First-principles data

Crystal, Symmetry, Case, Functional, Result, experiment
CdCuAgGeSe4, I-4, "Au-for-Ag substitution (Au_Ag), 1 in 4", HSE06, computed widest gap near the Fermi level 0.711 eV; computed gap between filled and empty levels 0.711 eV, -
cubic perovskite strontium metasilicate, -, -, r2SCAN-L, computed widest gap near the Fermi level 3.326 eV; computed gap between filled and empty levels 3.326 eV, -
Zn2GeO4, R-3, -, DSH, computed widest gap near the Fermi level 5.925 eV; computed gap between filled and empty levels 5.925 eV, band gap 4.68 eV
Ni2MgO4, I41/amd, "Ga-for-Mg substitution (Ga_Mg), 1 in 4", B3LYP, computed widest gap near the Fermi level 0.754 eV; computed gap between filled and empty levels 0.000 eV; net spin moment of the cell 9 μB; largest spin moment on one atom 1.145 μB, -